{"formula": "Mo10Ta", "sg": "No. 12", "case": "neutral missing molybdenum atom (site 4 of 5), 33-atom simulation cell", "xc": "DFT-PBEsol", "density of states within about 0.4 eV of the Fermi energy [states/eV per atom]": 0.643}